DFT results

Within harmonic transition-state theory on RPBE//rev-vdW-DF2, the reaction CCHCH2CHC* + O* → CCHCHCHC* + OH* on Pt(111) is found to have a log10 of the forward rate constant in s⁻¹ (200 °C, per site at unit coverages) of 0.0, a log10 of the forward rate constant in s⁻¹ (300 °C, per site at unit coverages) of 2.4, a log10 of the forward rate constant in s⁻¹ (400 °C, per site at unit coverages) of 4.0 and a log10 of the backward rate constant in s⁻¹ (300 °C, per site at unit coverages) of 0.0.
Within HSE, a Cr-on-Sn substitution (CrSn) in rutile tin dioxide (charge +1, spin 1/2, about D2h symmetry, nucleus: Cr with 6 O at 1.89 to 1.90 Å, part of the defect and with the most spin) (remark: transition-metal guests' couplings missed their lab check; the ground state is unsure; the orbital term is left out, and may be large) is found to have an isotropic ⁵³Cr hyperfine coupling a of 30.7 MHz and an axial ⁵³Cr hyperfine coupling b (A∥ = a + 2b) of 25.0 MHz.